Simulation summary

1. TaMn<sub>2</sub>Ga intermetallic in No. 123, ε<sub>biax</sub> = +1.2% in the (001) plane: DFT-PBEsol lattice constant a 4.119 Å, lattice constant c 3.100 Å, density 11.38 g/cm³, mean distance to the nearest neighbour 2.578 Å, shortest distance from Ta to its first shell of neighbours 2.578 Å, longest distance from Ta to its first shell of neighbours 3.100 Å
2. SrCuOF in No. 129: DFT-HSE06 (remark: doubtful: it includes the strain energy of another functional's geometry) formation energy -2.13 eV/atom
3. Nb2MnRu3 in P4/mmm: PET-OMat-S (machine-learned potential) (remark: not the ground state) volume 15.5 Å³/atom
4. molybdenum niobium platinum selenide (Mo<sub>2</sub>NbPtSe<sub>8</sub>) in No. 10, P = 2 GPa: rev-vdW-DF2 density of states within about 0.4 eV of the Fermi level 0.625 states/eV per atom
5. C12H12CrO6 in R3, at 0.5 GPa: r2SCAN+D3(BJ) (remark: doubtful: two programs disagree under rVV10) electron effective mass 5.73 m_e
6. LiBa4Bi3O12 in Im-3m, -1% uniaxial strain along [111]: optB88-vdW calculated band gap 0.69 eV
7. Fe4C3O in R-3m: DFT-HSE06 (remark: doubtful: the cell isn't fully relaxed) magnetic moment 1.69 μB/atom
8. scandium tin oxide (Sc<sub>2</sub>Sn<sub>2</sub>O<sub>7</sub>) in No. 12: B3LYP calculated band gap 4.85 eV
9. Cu3AsSe4 in I-42m: DFT-r2SCAN volume 21.4 Å³/atom
10. gallium bromide (GaBr<sub>2</sub>) in No. 12, P = 1.5 GPa: evGW0@PBEsol calculated band gap 4.26 eV
11. TlAlPAs in No. 8: vdW-DF2 (remark: doubtful: the gap is so narrow that the bands may be crossed or inverted) calculated smallest direct gap 0.042 eV
12. tantalum titanium silicide (TaTiSi<sub>4</sub>) in No. 13: DFT-HSE06 density of states within about 0.4 eV of the Fermi level 0.224 states/eV per atom